formula	symmetry	case	method	remark	result	measured
Hf2Nb2CN3	P2/m	(110) surface, 5.3 Å film	HISS	-	calculated band gap 0.00 eV	-
wurtzite ZnSe	P63mc	Zn-site Ta (TaZn), 1 in every 24 substituted	r2SCAN-L	doubtful: the moment doesn't fit the electron count, so bands are partly filled on this k-mesh	calculated largest eigenvalue gap in the neighborhood of the Fermi level 1.317 eV; calculated energy gap between occupied and unoccupied states 0.000 eV	undoped ZnSe (wurtzite, P63mc): band gap = 2.8 eV
hexagonal NbCu2	P6/mmm	(11-20)-oriented surface, slab thickness = 4.2 Å	HSE06 hybrid DFT	-	calculated band gap 0.00 eV	-
In2GaAl2N5	I-4m2	neutral Al-on-Ga antisite, 50-atom cell, from the pure elements	PET-MAD-S 1.6 (machine-learned potential)	-	defect formation enthalpy ΔHf -1.83 eV	-
triclinic SbBrCl3	P1	neutral Cl vacancy (VCl) (site 4 of 6), supercell size: 30 atoms	rMS-RPBEl	-	total magnetic moment per cell 0.999 μB; largest on-site spin moment 0.213 μB	-
tetragonal UBiTe	P4/nmm	neutral interstitial H atom (H_i), 24-atom supercell, referenced to the pure elements	MACE-MPA-0 (machine-learned potential)	-	defect formation enthalpy ΔHf 0.20 eV	-
orthorhombic LiGdO2	Pnma	(100)-oriented surface, slab thickness = 11.3 Å	PBEsol+SOC	-	surface formation energy 1.18 J/m²	-
monoclinic Zr5Te2S2	C2/m	-	DFT (PBEsol)	-	volume per atom 21.7 Å³ per atom	-
ScGaO3	C2/c	(001) surface, 5.3 Å film	TM	doubtful: it includes the strain energy of another functional's geometry	surface formation energy 1.46 J/m²	-
orthorhombic ordered Sr0.5Ca1.5Ge	Pmc21	(110)-oriented surface, slab thickness = 8.5 Å	r2SCAN meta-GGA	-	CBM depth below vacuum 2.17 eV	-
monoclinic Ti5V3C2N2	Cm	-	r2SCAN meta-GGA	-	density of states N(E) averaged over approximately EF ± 0.4 eV 0.546 states/eV per atom	-
Y2C	-	(11-20) film, about 7 Å thick	MGGAC	-	density of states N(E) averaged over approximately EF ± 0.2 eV 0.596 states/eV per atom	-